Computed values

AM05 gives trigonal CsGeSbCl$_6$ in P312 a computed E$_g$^dir of 3.071 eV.

DFT-HSE06 predicts that tetragonal Sc$_4$CoRu$_3$C$_8$ in I-42m (at 1.5 GPa) has an average DOS within approximately ±0.4 eV of the Fermi level of 0.329 states/eV per atom.